1. MgCu2-type ScNi$_{2}$(100)/tetragonal Pd$_{4}$S(100): r2SCAN+rVV10 work per unit area to separate the interface into two free surfaces 4.41 J m⁻², closest atomic contact across the interface 2.41 Å, contact potential difference (CPD) -1.55 eV
2. face-centered cubic Rh(111)/D8m W$_{5}$Si$_{3}$(101): r2SCAN+rVV10 work per unit area to separate the interface into two free surfaces 5.41 J m⁻², closest atomic contact across the interface 2.35 Å, contact potential difference (CPD) 0.39 eV
3. Co$_{3}$Ru on top of a-HfO$_{2}$: r²SCAN (remark: a learned potential made the glass) vacuum work function of the separated metal slab 4.329 eV, unrelaxed interfacial separation energy per unit area 2.155 J m⁻²
4. amorphous Ta0.6Zn0.4O1.9 on InAs: dielectric-dependent PBE0 (remark: a learned potential made the glass; this method failed its lab check) calculated gate dielectric bandgap 5.710 eV
5. cubic Si(100)/rock-salt NiO(100): r2SCAN+rVV10 work per unit area to separate the interface into two free surfaces 1.63 J m⁻², closest atomic contact across the interface 1.73 Å, interface dipole Δ 1.22 eV
6. cubic SrZrO$_{3}$(100) on B1 MgO(100): r2SCAN+rVV10 with HSE06 band edges hole barrier from SrZrO$_{3}$ into MgO 0.04 eV, electron barrier from MgO into SrZrO$_{3}$ -1.81 eV
7. P63/mmc V2AlC(0001) on I41/amd TiO2(101): r2SCAN+rVV10 (remark: this method failed a lab check: work of separation) work per unit area to separate the interface into two free surfaces 2.54 J m⁻²
8. 1L-WSTe/1L-MoS$_{2}$: r2SCAN+rVV10 binding energy per unit area 18.54 meV/Å², interface spacing 3.672 Å, interface dipole Δ -0.16 eV
9. face-centered cubic Pt(110)/monoclinic Lu$_{2}$SiO$_{5}$(11-1): r2SCAN+rVV10 (remark: this method failed a lab check: work of separation) work per unit area to separate the interface into two free surfaces 1.45 J m⁻²
10. cubic PrH$_{2}$(110)/2H delafossite AgAlO$_{2}$(10-10) interface: r2SCAN+rVV10 with HSE06 band edges (remark: this method failed a lab check: a barrier's change between two metals on one substrate; 4f levels left out) n-type Schottky barrier height 0.53 eV, p-type Schottky barrier height 2.35 eV
11. monolayer h-BN on Ag(110): r2SCAN+rVV10 with HSE06 band edges n-type Schottky barrier height 2.261 eV, p-type Schottky barrier height 3.36 eV
12. pyrochlore Bi$_{2}$Ru$_{2}$O$_{7}$(111)/hexagonal TaSi$_{2}$(0001): r2SCAN+rVV10 work per unit area to separate the interface into two free surfaces 2.97 J m⁻², closest atomic contact across the interface 1.69 Å, contact potential difference (CPD) 1.03 eV
13. α-FeSi$_{2}$/Cd$_{2}$SeTe(001) interface: r2SCAN with HSE06 band edges (remark: this method failed a lab check: a barrier's change between two contacts on one III–V crystal; this method failed a lab check: a barrier's change between two nitrides or other such compounds on Si or Ge) n-type Schottky barrier height 0.18 eV, p-type Schottky barrier height 0.91 eV
14. orthorhombic CdP$_{2}$(100) on orthorhombic InGaN$_{2}$(010) [wurtzite (10-10)]: r2SCAN+rVV10 with HSE06 band edges hole barrier from CdP$_{2}$ into InGaN$_{2}$ 0.43 eV, electron barrier from InGaN$_{2}$ into CdP$_{2}$ 0.95 eV
15. In$_{x}$Ga$_{1-x}$As (x = 0.5625)/Al$_{0.375}$Ga$_{0.625}$As$_{0.8125}$Sb$_{0.1875}$ interface, pseudomorphic on In$_{0.375}$Ga$_{0.625}$As(001): HSE06 with spin–orbit coupling electron barrier from In$_{0.5625}$Ga$_{0.4375}$As into Al$_{0.375}$Ga$_{0.625}$As$_{0.8125}$Sb$_{0.1875}$ 0.653 eV, hole barrier from In$_{0.5625}$Ga$_{0.4375}$As into Al$_{0.375}$Ga$_{0.625}$As$_{0.8125}$Sb$_{0.1875}$ 0.037 eV, calculated band gap of In$_{0.5625}$Ga$_{0.4375}$As 0.629 eV, calculated band gap of Al$_{0.375}$Ga$_{0.625}$As$_{0.8125}$Sb$_{0.1875}$ 1.319 eV
16. amorphous Zr0.6Ge0.4O2 on 3C-SiC: r2SCAN with hybrid band edges (remark: a learned potential made the glass; this method failed its lab check) electron injection barrier 1.628 eV, hole injection barrier 2.273 eV
17. 4H-SiC channel with an a-Sc$_{0.8}$Zr$_{0.2}$O$_{1.6}$ dielectric: r2SCAN with hybrid band edges (remark: a learned potential made the glass) hole injection barrier 2.183 eV
18. Zr$_{3}$Ti on top of a-SiO$_{2}$: r2SCAN with HSE06 band edges (remark: a learned potential made the glass; doubtful) p-type Schottky barrier height 5.693 eV
19. Ir(111) on Mo2C(111) (ζ-Fe2N structure): r2SCAN+rVV10 equilibrium interface separation d$_{eq}$ 1.67 Å
20. Fd-3m Si(110) on P212121 Ag2GeO3(001): r2SCAN+rVV10 with HSE06 band edges hole barrier from Si into Ag$_{2}$GeO$_{3}$ 0.88 eV, electron barrier from Ag$_{2}$GeO$_{3}$ into Si 0.75 eV
21. Ag(001) on LaGaO$_{3}$(120): r2SCAN+rVV10 (remark: this method failed a lab check: a work of adhesion's change between two substrates) reversible work per unit area to separate the interface into two free surfaces 0.80 J m⁻², adhesion work (no more than twice the surface energy of the metal) 0.80 J m⁻², contact angle (CA) 113 °
22. Y2C on β-Ga2O3(001): r²SCAN interfacial energy per unit area (γ$_{int}$) -5.92 J m⁻²
23. Sb_Ge or Sb_Si at the SiO$_{2}$/Si$_{0.75}$Ge$_{0.25}$(001) interface, 1.66×10¹⁴ per cm²: r²SCAN (remark: the reference site may not be converged; an idealized interface; this method failed its lab check) E$_{seg}$ (relative to bulk Si$_{0.75}$Ge$_{0.25}$) 0.13 eV
24. hexagonal Ru(0001)/cubic CdS(111)A interface: r2SCAN+rVV10 with HSE06 band edges (remark: this method failed a lab check: a barrier's change between two metals on one substrate) n-type Schottky barrier height 0.29 eV, p-type Schottky barrier height 1.82 eV; vs experiment: Ru on CdS: Schottky barrier for electrons 0.75 eV (n-type, in hydrogen atmosphere)